With r²SCAN, we obtain for NaInAs (P1̄) a GH of 14.71 GPa, an E_VRH of 38.17 GPa, a Hill-averaged Poisson ratio of 0.297, an aggregate compressional wave velocity VP of 3.417 km s⁻¹, a S-wave velocity of the polycrystalline material of 1.835 km s⁻¹ and a Debye temperature ΘD from the average sound velocity of 203.4 K.

With r²SCAN, we obtain for Co₄Ni₂Pt₃Cu (Cm) an atomic volume of 12 A^3/atom.

With HSE06, we obtain for carbon at the oxygen position (6-fold site) in T′-phase La₂CuO₄ (substituted fraction x = 1/20) (remark: doubtful: this method may have relaxed the cell to another structure than the given one) a substitution energy E_sub of 6.6 eV.

Calculations on Fe substituting for In (next to 2 P and 2 Sb) in In4P3Sb (Pmm2) (1 in 16) with r²SCAN yield a substitution energy E_sub of 1.3 eV.

With r2SCAN+SOC, we obtain for the (100) surface of Pt2ZnGa2 (P4/mbm) (6.9 Å film) an electron work function of 4.7 eV.

With LDA, we obtain for the (100) surface plane of Ca₂CdSbBi (Cmc2₁) (film thickness 9.3 Å) (remark: doubtful: it includes the strain energy of another functional's geometry) a surface energy γ of 0.9 J/m^2.

With DD-r2SCANH, we obtain for Al substituting for Pb in TiPdPb (F-43m) (1 in 8) (remark: doubtful) a calculated widest DOS gap near the Fermi level EF of 0.479 eV, a total spin magnetic moment of the cell of 0.250 μB and a maximum site-projected spin moment of 0.050 μB.

Calculations on Hf substituting for Sc (site 1 of 2) in Sc2TiO5 (Cmc21) (1 in 12) with PBEsol+DMFT yield a largest screened d-shell local moment in the paramagnetic phase of 0.926 μB and a maximum instantaneous local moment of a d shell of 1.395 μB.

Calculations on Pt substituting for Si in A15 Nb3Si (Pm-3n) (1 in 8) with HSE06 yield a DOS near EF (about ±0.4 eV) of 0.760 states/eV per atom.

With HSE06, we obtain for the (001) surface plane of Rb₂SrSnTe₄ (I4̄2m) (film thickness 11.9 Å) a CBM depth below vacuum of 3.9 eV.

Calculations on sodium at the magnesium position (site 1 of 3) in wadsleyite (Mg₂SiO₄) (Imma) (substituted fraction x = 1/8) with r²SCAN yield a total spin magnetic moment of the cell of 1 μB and a maximum site-projected spin moment of 0.265 μB.

With r²SCAN, we obtain for a (100) surface slab of LaZnGa₃ (slab thickness of about 9 Å) (remark: doubtful) a DOS near EF (about ±0.2 eV) of 0.394 states/eV per atom.

Calculations on Fe substituting for Os in GdOs2Si2 (I4/mmm) (1 in 10) with PBEsol yield an a-axis lattice constant of 4.110 Å, a unit-cell parameter c of 9.698 Å, a doped-site bond distance d_avg, averaged over the 4 nearest neighbours of 2.305 Å and a ΔV/V (per-atom volumes) of -1.037 %.

Calculations on the (110) surface plane of K₂LiInAs₂ (Cmce) (film thickness 14.8 Å) with HSE06 yield a calculated energy gap of 1.3 eV.

With r²SCAN, we obtain for FePt₂ (P6̄2m) an E_form of -0.3 eV per atom.

Calculations on KPb₂C₂O₆F (P6₃/mmc) with r2SCAN+D3(BJ) yield an electron band mass of 0.57 m_e.